Calculated properties

With PBEsol with Hubbard-I f levels, we obtain for UB3C3 (space group Pm-3n) a DFT+Hubbard-I bandgap, when zero or bounded by a 4f state of 0.0 eV.

Calculations on EuCuScTe3 (space group Cmcm) with PBEsol with Hubbard-I f levels yield a DFT+Hubbard-I bandgap, when zero or bounded by a 4f state of 0.0 eV.

With PBEsol with Hubbard-I f levels, we obtain for Sm7Hg6Si2 (space group P2/m) a DFT+Hubbard-I bandgap, when zero or bounded by a 4f state of 0.0 eV.

Calculations on Na2EuScO4 (space group No. 8) with PBEsol with Hubbard-I f levels yield a DFT+Hubbard-I bandgap, when zero or bounded by a 4f state of 3.2 eV.

Calculations on Sm5MgBi3 (space group No. 193) with PBEsol with Hubbard-I f levels yield a DFT+Hubbard-I bandgap, when zero or bounded by a 4f state of 0.0 eV.